Calculated properties

Al3Ga3NP3As2 (Pm) by HSE06 hybrid DFT (remark: doubtful: it includes the strain energy of another functional's geometry) => mixing energy relative to Ga6NP3As2 and Al6NP3As2 in the Pm structure 12.69 meV atom⁻¹